{"formula": "Ge(111), with one H on each top Ge atom", "case": "etch step Cl2(g) → Cl (on a further Ge) + Cl (on a further Ge), with the surface's Ge-Ge and Ge-Ge parted, and Ge-H formed (the first reaction of Cl2 near the Ge-Ge back bond of (*Ge)GeCl3; once the site has reacted with 2 HCl), 1.25 nm² cell", "xc": "HSE06-D3(BJ)//r²SCAN+rVV10", "remark": "r2SCAN+rVV10 missed its lab check on barriers; another bond may react more easily; its electronic state is in doubt", "reaction barrier measured from the adsorbed initial state [eV]": 0.99, "relative TS energy (separated reactants = 0) [eV]": 0.69, "reverse barrier height [eV]": 1.38, "effective activation energy Ea,eff (greatest rise from any state to any later state) [eV]": 0.99}
{"formula": "(101) surface of α-cristobalite SiO2 with 4.9 Q³ silanols per nm²", "case": "reaction O-La(C5H5)2* + H2O → O-La(C5H5)(OH)* + CpH (co-reactant's ligand exchange; following O-H* + LaCp3 → O-La(C5H5)2* + CpH; the grafted La is bonded to two O and two OH of the surface), calculated in a cell of 1.63 square nanometers", "xc": "rev-vdW-DF2//r²SCAN+rVV10", "remark": "r2SCAN+rVV10 missed its lab check on barriers; a lower path may exist", "ΔE‡ relative to the adsorbed reactants [eV]": 0.96, "relative energy of the TS (separated reactants = 0) [eV]": 0.18, "activation barrier for the reverse reaction, starting from the adsorbed products [eV]": 0.37, "overall kinetic barrier (largest E_later − E_earlier over all pairs of states, counting desorption) [eV]": 0.96}
{"formula": "Si(100)-(2×1):H (one H per dimer atom)", "case": "reaction Si-H* + In(acac)3 → Si-In(acac)2* + Hacac (ligand exchange on a hydrogen-ended surface), calculated in a cell of 1.18 square nanometers", "xc": "HSE06-D3(BJ)//r²SCAN+rVV10 with a ωB97M-V cluster correction", "remark": "not checked against measurements; crowded by its periodic images", "ΔE‡ relative to the adsorbed reactants [eV]": 1.93, "relative energy of the TS (separated reactants = 0) [eV]": 1.02, "activation barrier for the reverse reaction, starting from the adsorbed products [eV]": 1.73, "overall kinetic barrier (largest E_later − E_earlier over all pairs of states, counting desorption) [eV]": 1.93}
{"formula": "β-Si3N4(0001) slab covered with 6.0 Cl/nm² and 6.0 NH/nm²", "case": "etch step (*N)2(*NH)SiCl + HCl(g) + H2O(g) → (*N)2SiCl2···*NH2 + H2O(g) (HCl adding across the Si-N back bond (to *NH), with H2O as the proton's relay), computational cell spanning 1.50 nm² in the surface plane", "xc": "HSE06-D3(BJ)//r²SCAN+rVV10", "remark": "r2SCAN+rVV10 missed its lab check on barriers; a higher saddle may lie on the way; a lower path may exist", "reaction barrier measured from the adsorbed initial state [eV]": 2.12, "relative TS energy (separated reactants = 0) [eV]": 1.53, "reverse activation energy from an intermediate [eV]": 0.46, "overall barrier height (greatest energy of any state above any preceding one, desorption steps included) [eV]": 2.31}